Simulation summary

DFT (r2SCAN) gives the (010) surface of ScZrZn2 (Cmcm) (4.7 Å film) a surface energy of 1.49 J/m².
DFT-PBEsol gives Ga2SeTe2(010) surface (No. 9) (slab thickness = 10.5 Å) a surface energy of 0.44 J/m².
vdW-DF2 gives MgSc2Se(11-20) surface (No. 166) (slab thickness = 9.0 Å) (remark: doubtful: it includes the strain energy of another functional's geometry) a surface energy of 0.77 J/m².
HSEsol+SOC gives MoPt2(100) surface (No. 71) (slab thickness = 5.5 Å) (remark: doubtful: it includes the strain energy of another functional's geometry) a surface energy of 2.55 J/m².
hybrid DFT (HSE06) predicts that La6P5S(010) surface (No. 12) (slab thickness = 6.3 Å) (remark: doubtful: it includes the strain energy of another functional's geometry) has a surface energy of 1.50 J/m².
optB88-vdW predicts that lanthanum orthoantimonate(001) surface (No. 15) (slab thickness = 6.1 Å) (remark: doubtful: it includes the strain energy of another functional's geometry) has a surface energy of 1.26 J/m².
SevenNet-0 (machine-learned potential) predicts that the (10-10) surface of SrPt3Si2 (P63/mmc) (7.2 Å film) has a surface energy of 1.27 J/m².
hybrid DFT (HSE06) predicts that GeInNi(110) surface (No. 216) (slab thickness = 10.4 Å) (remark: doubtful: it includes the strain energy of another functional's geometry) has a surface energy of 1.00 J/m².
vdW-DF-C09 predicts that the (100) surface of Cu2GeSeTe2 (Imm2) (6.4 Å film) (remark: doubtful: it includes the strain energy of another functional's geometry) has a surface energy of 0.57 J/m².
DFT (r2SCAN) gives BeSe4Zn3(11-20) surface (No. 160) (slab thickness = 9.7 Å) a surface energy of 0.39 J/m².
hybrid DFT (HSE06) gives TaV5W6(001) surface (No. 71) (slab thickness = 19.6 Å) (remark: doubtful: it includes the strain energy of another functional's geometry) a surface energy of 3.36 J/m².
MACE-MPA-0 (machine-learned potential) predicts that AgPdZr(11-20) surface (No. 194) (slab thickness = 9.4 Å) has a surface energy of 1.18 J/m².
DFT-PBEsol predicts that CrIrTiZn(110) surface (No. 216) (slab thickness = 8.5 Å) has a surface energy of 2.41 J/m².
LAK gives ordered In0.4Al0.6P0.8Sb0.2(11-20) surface (No. 160) (slab thickness = 8.2 Å) (remark: doubtful: it includes the strain energy of another functional's geometry) a surface energy of 0.71 J/m².
r2SCAN+D3(BJ)-ATM predicts that MAX-phase CGeV2(11-20) surface (slab thickness = 4.5 Å) has a surface energy of 2.76 J/m².
PET-OMAD-S (machine-learned potential) predicts that the (10-10) surface of Ti3ZnN (P63/mmc) (19.6 Å film) has a surface energy of 1.73 J/m².